With r2SCAN, we obtain for perovskite CeTaN3(101) (space group Pnma) a surface energy of 1.54 J/m2.
Calculations on tetragonal Cs9TaAs8I6(111) (space group P4) with r²SCAN+rVV10 (remark: perhaps lowered by a distortion) yield a surface energy of 0.20 J/m2.
With r2SCAN, we obtain for tetragonal TaMn2Fe6(105) (space group I4_1/amd) a surface energy of 2.42 J/m2.
With r2SCAN, we obtain for the (20-23) surface of ZrTiCrMn3 (space group P63mc) a surface energy of 2.13 J/m2.
Calculations on rock-salt SnTe(100) (space group Fm-3m) with r²SCAN+rVV10 yield a surface energy of 0.35 J/m2.
Calculations on the (010) surface of Tl3In2O5(OH)5 (space group Pmn21) with r²SCAN+rVV10 yield a surface energy of 0.95 J/m2.
With r2SCAN, we obtain for rhombohedral Sc2SeS(01-15) (space group R3m) a surface energy of 0.82 J/m2.
Calculations on orthorhombic Nb3CrMn2AlSi2(120) (space group Amm2) with r2SCAN yield a surface energy of 2.36 J/m2.
Calculations on orthorhombic SnNbO3F(001) (space group Pna2_1) with r2SCAN yield a surface energy of 0.54 J/m2.
With r2SCAN, we obtain for monoclinic Cr3Ta7O19(100) (space group Pm) (remark: may be polar) a surface energy of 1.02 J/m2.
Calculations on monoclinic FeMoF6(110) (space group C2/m) with r²SCAN+U yield a surface energy of 0.48 J/m2.
Calculations on cubic NaAl22As13Te14(110) (space group F-43m) with r2SCAN yield a surface energy of 0.70 J/m2.